Simulation summary

PtRhTe₃ (R3̄m) by r²SCAN+rVV10 => bulk modulus 63 GPa